crystal & space group & case & theory & remark & initial-state contribution to the Ga 2p core-level shift relative to the perfect crystal [eV] \\
\hline
zinc-blende GaP & F-43m & vacancy of P, charge +3, atom: Ga with 3 P at 2.29 Å, 2.9 Å from the defect & r2SCAN ΔSCF & such values missed their lab check, which had only other elements; one k-point can split like atoms by about 0.3 eV & 1.46 \\
zinc blende GaAs & F$\bar{4}$3m & arsenic vacancy defect complexed with a gallium-on-arsenic antisite defect, charge -1, atom: Ga with 3 As at 2.39 to 2.40 Å, 2.9 Å from the defect & r2SCAN ΔSCF & such values missed their lab check, which had only other elements; one k-point can split like atoms by about 0.3 eV & 0.42 \\